orthorhombic MgAl2O4 (Imma); AM05 (remark: doubtful: it includes the strain energy of another functional's geometry); energy relative to the Fd-3m phase 51.81 meV atom⁻¹